First-principles data

## C10H8BiCl3N2 (P-1)
r2SCAN+rVV10 results
hole effective mass at 13° from the b axis: 5.4 m_0
hole effective mass along a direction 17° from [11−1]: 8.5 m_0
hole effective mass along a direction 26° from [1−11]: 12 m_0

## Sc2RhAs2 (P63/mmc)
DFT (r2SCAN) results
Sc 3d partial density of states at the Fermi level per eV per Sc atom: 0.28
Rh 4d partial density of states at the Fermi level per eV per Rh atom: 0.27
As 4s partial density of states at the Fermi level per eV per As atom: 0.005
As 4p partial density of states at the Fermi level per eV per As atom: 0.18